At the r2SCAN level, rhombohedral TiCuNi4 (space group R3m) shows an atomic volume of 11.6 Å³ per atom.
According to BEEF-vdW, hexagonal RbLuO2 (space group P63/mmc) has a directionally averaged hole effective mass (harmonic mean) of 1.280 m_e.
According to BLYP, orthorhombic BaSrSi(100) surface (space group Pnma) (8.4 Å thin film) has a vacuum work function of 1.79 eV.
According to PBEsol, orthorhombic CsGdZnTe3 (space group Cmcm) has a largest on-site spin moment of 6.934 μ_B.
According to r2SCAN+D3(BJ), a neutral vacant Pt site in monoclinic Ir3PtGe4 (space group Pm) (32-site supercell) has a density of states N(E) averaged over approximately E_F ± 0.4 eV of 0.344 states/eV per atom.
At the r2SCAN level, a neutral vacant Be site in tetragonal BeCdSe2 (space group P-4m2) (32-site supercell) shows an average outward breathing displacement of the defect's nearest neighbours of 0.056 Å and a maximum host-atom displacement of 0.107 Å.
According to r2SCAN, Cu substituting for Be in BaBePH (space group P3m1) (1 in 9) (remark: doubtful: the moment doesn't fit the electron count, so bands are partly filled on this k-mesh) has a calculated largest spacing between adjacent energy levels near the Fermi level of 1.420 eV and a calculated energy separation between the highest filled and lowest empty states of 0.000 eV.
According to PET-OMat-S (machine-learned potential), hexagonal Mg3Y3Cu2Ga (space group P-62m) has a C44 of 38.61 GPa, a ν_H of 0.337, a v_L (polycrystal) of 4.361 km/s, a transverse acoustic velocity v_T in polycrystalline form of 2.164 km/s and an elastic Debye temperature θ_D of 257.9 K.